{"compound": "low-density non-crystalline InGaZnO₄ (mass density 4.75 g/cm³)", "system": "O atom (bonded to 1 In, 1 Ga and 2 Zn at 1.91 to 2.34 Å), defect-free quenched configuration #6", "method": "HSE06 on r²SCAN geometries", "remark": "such values missed their lab check; a learned potential made the glass", "oxygen-17 quadrupolar coupling C_Q [MHz]": -2.29}